Simulation summary

Formula	Symmetry	Functional	Remark	MnNi2In–ReNi2In mixing energy (Fm-3m endmembers as reference) [meV atom⁻¹]
MnReNi4In2	P4/mmm	DFT (r2SCAN)	doubtful: it includes the strain energy of another functional's geometry	-21.32